| Formula | Symmetry | Method | Remark | Energy of mixing from GaAl3B2N6 and GaSc3B2N6 in the Cm structure [meV/atom] |
|---|---|---|---|---|
| monoclinic GaSc2AlB2N6 | #8 | PBEsol | doubtful: it includes the strain energy of another functional's geometry | 17.67 |
| monoclinic GaScAl2B2N6 | #8 | PET-OMAD-S+D3(BJ) (machine-learned potential) | doubtful: the cell and its end members may not have kept one structure | 28.93 |